DFT results

We ran harmonic transition-state theory on RPBE//rev-vdW-DF2 on splitting of RhH(PF$_{3}$)$_{4}$* into RhH(PF$_{3}$)$_{3}$* and PF$_{3}$* on the (111) face of rhodium with preadsorbed hydrogen at 7.6 × 10¹⁴ cm⁻² (simulation cell of 1.57 nm² in the surface plane) (remark: may be too fast, as any rise to the separated fragments isn't counted) and found that its log₁₀ of the reaction probability per gas-surface collision at 300 °C, without blocking by the layer is -18.3.

We ran harmonic transition-state theory on RPBE//rev-vdW-DF2 on the elementary step HCOOH* → COOH* + H* on F-covered Ir(211) with 12.8 preadsorbed F atoms per nm² (simulation cell of 1.09 nm² in the surface plane) (remark: the layer rearranges into a higher form than its reference, and a lower one may exist; any barrier to entering the layer is left out) and found that its log₁₀ of the reaction probability per gas-surface collision at 300 °C, without blocking by the layer is -18.2.

We ran harmonic transition-state theory on RPBE//rev-vdW-DF2 on the reaction CH3OH* → CH3* + OH* on Mo(110) precovered with 1.1 PhMe per nm² (1.75 nm² cell) (remark: any barrier to entering the layer is left out) and found that its log₁₀ of the reaction probability per gas-surface collision at 300 °C, without blocking by the layer is -9.2.

We ran harmonic transition-state theory on r²SCAN+rVV10//rev-vdW-DF2 on the dissociation step RuCl2(CO)3(a) → RuCl2(CO)2(a) + CO(a) on the Al-terminated RuAl(100) slab with extra Al preadsorbed at an areal density of 14.9 nm⁻² (A = 1.07 nm²) (remark: the same calculation in rev-vdW-DF2 missed its lab check on clean surfaces' barriers; the layer is metastable; only an estimate, as no saddle converged; may be too fast, as any rise to the separated fragments isn't counted; further bonds break past the saddle) and found that its log₁₀ of the surface reaction probability per collision from the gas phase at 300 °C is 0.0.

We ran harmonic transition-state theory on optB88-vdW//rev-vdW-DF2 on the reaction SiH3N(CH3)2* → SiH2N(CH3)2* + H* on Si-terminated IrSi(011) (axes b < a < c) precovered with 2.5 CH2CHCH2 per nm² (simulation cell of 1.57 nm² in the surface plane) (remark: the same calculation in rev-vdW-DF2 missed its lab check on clean surfaces' barriers; the layer rearranges into a higher form than its reference, and a lower one may exist; any barrier to entering the layer is left out; may be too fast, as any rise to the separated fragments isn't counted) and found that its log₁₀ of the reaction probability per gas-surface collision at 300 °C, without blocking by the layer is -3.9.

We ran harmonic transition-state theory on RPBE//rev-vdW-DF2 on the reaction HCOOH* → HCO* + OH* on Ru(0001) precovered with 0.6 cymene per nm² (1.59 nm² cell, cymene: p-cymene) (remark: any barrier to entering the layer is left out) and found that its log₁₀ of the reaction probability per gas-surface collision at 300 °C, without blocking by the layer is -9.1.

When SiH$_{3}$N(CH$_{3}$)$_{2}$(ads) → SiH$_{2}$N(CH$_{3}$)$_{2}$(ads) + H(ads) on Si-terminated CoSi$_{2}$(111), acac-precovered at 3.4 nm⁻² (1.49 nm² cell, acac: acetylacetonate) is calculated with harmonic transition-state theory on RPBE//rev-vdW-DF2 (remark: the layer has a lower arrangement that the search missed; the surface itself rearranges; counts from the reactant's rearranged layer; the top may be too high, as its layer is in a higher form than the reactant's; may be too fast, as any rise to the separated fragments isn't counted), the log₁₀ of the reaction probability per gas-surface collision at 300 °C, without blocking by the layer is -34.8.

We ran harmonic transition-state theory on optB88-vdW//rev-vdW-DF2 on the elementary step Si$_{3}$H$_{8}$(ads) → SiH$_{3}$SiHSiH$_{3}$(ads) + H(ads) on CH$_{2}$CHCH$_{2}$-precovered (2.9 nm⁻²) δ-Ni$_{2}$Si(100) with Ni termination, indexed in the b < a < c setting (simulation cell of 1.05 nm² in the surface plane) (remark: the same calculation in rev-vdW-DF2 missed its lab check on clean surfaces' barriers; the layer rearranges into a higher form than its reference, and a lower one may exist) and found that its log₁₀ of the reaction probability per gas-surface collision at 300 °C, without blocking by the layer is 0.0.